{"compound": "near-interface N_O in an a-HfO2/a-InGaZn4O7 stack", "system": "interface 2, depth 0.7 Å into a-HfO2, 3 hafnium neighbors", "method": "HSE06 hybrid DFT", "remark": "one site in one model; this method missed its lab check", "isotropic N-14 hyperfine coupling of the atom with the most spin (charge state 0) [MHz]": 27.4}